r2SCAN meta-GGA run on BAs (F-43m), in uniaxial strain normal to (100), lateral lattice held finished: d(B–As) of the most stretched bond at tensile strain ε = 15% = 2.181 Å, d(B–As) of the most stretched bond at tensile strain ε = 18% = 2.204 Å, d(B–As) of the most stretched bond at tensile strain ε = 21% = 2.227 Å, d(B–As) of the most stretched bond at tensile strain ε = 24% = 2.250 Å, d(B–As) of the most stretched bond at tensile strain ε = 27% = 2.274 Å, d(B–As) of the most stretched bond at tensile strain ε = 30% = 2.298 Å